Computed values

Within HISS + transition-state theory with r2SCAN prefactors, H at an interstitial site in a-InGaZnO₄ (168-atom sample no. 7) (remark: a learned potential made the glass; the activation energy is too high, to judge by measurements) is found to have an activation energy of the defect's diffusivity (charge +1, 100 to 400 °C) of 1.07 eV and a log10 of the diffusivity's Arrhenius prefactor in cm²/s (charge +1, 100 to 400 °C) of -2.3.